Computed values

According to PBEsol, GaYN₂ (P2/m, monoclinic) has a harmonic mean of the directional hole effective masses of 0.354 m_e, a shear modulus (VRH average) of 76.96 GPa, an E_Hill of 201.1 GPa, a VRH Poisson's ratio of 0.307 and a longitudinal sound velocity vl (polycrystalline) of 6.545 km s⁻¹. According to r2SCAN+SOC, HgMg3Te2Se2 (Amm2) (remark: doubtful: it includes the strain energy of another functional's geometry) has a formation energy referenced to the Amm2 phases of HgMg₃Te₄ and HgMg₃Se₄ of 16.50 meV per atom. According to r2SCAN, Lu₂S₃ (P2₁/m, monoclinic) has a volume per atom of 24 Å³ per atom. At the PBEsol level, Ag2HgGeSSe3 (Cm) shows a B0 of 52 GPa. According to PBEsol, Zn₂Rb₂OSe₂ (C2/m, monoclinic) (ε = +2% along [100], all other strain components zero) (remark: without LO-TO splitting) has a top zone-centre optical mode of 610 cm^-1. According to vdW-DF-cx, AgNa₃I₃Br (Pm3̄m, cubic) has a B0 of 23 GPa. At the r2SCAN level, Ga₂ZnCuBa (I4̄m2, tetragonal) (in the BaAuZnGa₂ lattice) shows a N(E) within ~0.2 eV of EF of 0.588 states/eV per atom, a direction-averaged Drude plasma frequency of 4.605 eV, an in-plane Drude plasma frequency of 4.552 eV, a c-axis unscreened plasma energy of 4.709 eV, an orientation-averaged ρλ product of 14.76 10⁻¹⁶ Ω m² and a ρλ figure of merit for basal-plane transport of 13.93 10⁻¹⁶ Ω m². At the PBEsol level, Sr2RuCuSi2 (P-4m2) shows a ρλ figure of merit for basal-plane transport of 19.51 10⁻¹⁶ Ω m², a ρ × λ parallel to the c axis of 29.64 10⁻¹⁶ Ω m², a VRH Poisson's ratio of 0.179, a longitudinal sound velocity vl (polycrystalline) of 3.627 km s⁻¹, an aggregate shear-wave velocity VS of 2.268 km s⁻¹ and a ΘD (elastic) of 261.4 K.